Computed values

N12-SX predicts that a slab model of the (10-10) surface of CaAuSb (ca. 8 Å thick) (remark: doubtful: this k-mesh is coarse for a metal) has a valence band maximum below the vacuum level of 4.3 eV.